First-principles data

Compound  Space group  Functional  Remark  Enthalpy of mixing ΔH_mix from the Cmmm end members Fr₄CuBr₃ and Cs₄CuBr₃ [meV per atom]
orthorhombic Fr₂Cs₂CuBr₃  Cmmm  LDA  doubtful: it includes the strain energy of another functional's geometry  -0.857